Within ωB97M-V//ωB97X-D3(BJ), the gas-phase ion-pair formation e⁻ + Ru(C6H6)(cod) → Ru(cod)⁻ + C6H6⁺ + e⁻ (cod: 1,5-cyclooctadiene) (remark: not checked against measurements) is found to have a 0 K thermochemical threshold energy of 11.56 eV.
the gas-phase abstraction Ir(EtCp)(chd) + CH3 → Ir(cyclo[C(CH2CH2)CHCHCHCH])(chd) + CH4 (chd: 1,3-cyclohexadiene) was studied in transition-state theory with Eckart tunneling on r²SCAN-D4//ωB97X-D3(BJ) (remark: not checked against measurements), where its base-10 logarithm of the limiting high-pressure rate constant k$_{∞}$ in cm³ molecule⁻¹ s⁻¹ at 100 °C equals -18.8, its base-10 logarithm of the limiting high-pressure rate constant k$_{∞}$ in cm³ molecule⁻¹ s⁻¹ at 200 °C equals -17.8, its base-10 logarithm of the limiting high-pressure rate constant k$_{∞}$ in cm³ molecule⁻¹ s⁻¹ at 300 °C equals -17.1 and its base-10 logarithm of the limiting high-pressure rate constant k$_{∞}$ in cm³ molecule⁻¹ s⁻¹ at 400 °C equals -16.5.